Computed values

crystal & symmetry & case & functional & remark & result \\
\hline
CoAl7 & P2/m & +3% biaxial strain in the (001) plane, other dimensions held & GGA-PBEsol & - & density of states within about 0.2 eV of the Fermi level 0.496 states/eV per atom; energy relative to the unstrained cell 16.76 meV/atom; mean in-plane stress, positive in tension 5.704 GPa \\
SiSbAsO7 & P63 & +2.4% biaxial strain in the (11-20) plane & PET-MAD-S 1.6 (machine-learned potential) & - & volume 14 Å³/atom \\
monoclinic intermetallic Sr3Hf3Al16 & C2/m & (001) plane strained biaxially by -2% & GGA-PBE & - & density of states within about 0.4 eV of the Fermi level 0.378 states/eV per atom; mean in-plane stress, positive in tension -2.897 GPa \\
cubic intermetallic Fe3Sn & Fm-3m & - & PET-OMat-S (machine-learned potential) & without LO-TO splitting & highest zone-center phonon frequency 241 cm-1 \\
HfZrSiGe & Pm & +2% biaxial strain in the (001) plane, other dimensions held & LAK & - & density of states within about 0.2 eV of the Fermi level 0.301 states/eV per atom \\
cubic intermetallic Co3Fe & Pm-3m & - & SevenNet-0 (machine-learned potential) & - & bulk modulus 200 GPa \\
Bi2Sb2Se3Te3 & Pm & -0.5% biaxial strain in the (001) plane & PET-MAD-S 1.6+D3(BJ) (machine-learned potential) & - & energy relative to the unstrained cell 0.286 meV/atom; mean in-plane stress, positive in tension -0.300 GPa \\
cubic intermetallic Au3Mg & Pm-3m & - & SCAN & - & density of states within about 0.2 eV of the Fermi level 0.310 states/eV per atom; mean Fermi velocity 10.51 10⁵ m/s; shear modulus (Hill average) 23.18 GPa; Young's modulus (Hill average) 65.80 GPa; elastic constant C11 159.4 GPa; elastic constant C12 124.7 GPa \\